First-principles data

With DFT-r2SCAN, we obtain for the SrHg3 (0001) surface [P63/mmc] (7.6 Å film) an E_vac − EF of 3.50 eV.
Calculations on the (001) surface of MgRhIn2 [Cmcm] (4.2 Å film) with DFT (LDA) (remark: doubtful) yield an E_vac − EF of 3.65 eV.
Calculations on the La2Zn3Al6 (10-10) surface [P-62m] (20.1 Å film) with r2SCAN+SOC yield an E_vac − EF of 3.70 eV.
Calculations on the (100) surface of Hf6FeNi [I4/mmm] (8.9 Å film) with DFT-r2SCAN yield an E_vac − EF of 3.83 eV.
Calculations on the (100) surface of RuPd2NiGe2 [P42/nmc] (5.5 Å film) with DFT-PBEsol yield an E_vac − EF of 4.72 eV.
Calculations on the RhPtGe2 (010) surface [Pmn21] (5.5 Å film) with DFT-PBEsol yield an E_vac − EF of 4.85 eV.
With DFT-r2SCAN, we obtain for the CuSnSb (11-20) surface [P3m1] (8.1 Å film) an E_vac − EF of 4.45 eV.
Calculations on the LaRhPF (101) surface [P4/nmm] (10.7 Å film) with DFT-r2SCAN yield an E_vac − EF of 3.83 eV.